Computed values

| Crystal | Space group | Case | Method | Result | experimental value |
|---|---|---|---|---|---|
| potassium aluminate | Pna21 | - | HSE06 hybrid DFT | ΔEf -2.64 eV per atom | KAlO2 (Pbca): formation enthalpy = -1141 kJ/mol (298 K) |
| MgHfPtZn | F-43m | - | MACE-MPA-0 (machine-learned potential) | polycrystalline longitudinal sound velocity 4.180 km s⁻¹; vt (polycrystal) 2.186 km s⁻¹; Debye temperature derived from elastic moduli 281.7 K | - |
| GaZnAuSe3 | Cm | - | HISS+SOC | theoretical E_gap 0.77 eV | - |
| ordered Sn0.125Si0.875 | I-42m | -3% biaxial strain in the (001) plane | DFT (PBEsol) | energy difference ΔE with respect to the unstrained lattice 19.16 meV/atom; average in-plane normal stress (+ tensile, − compressive) -4.861 GPa | - |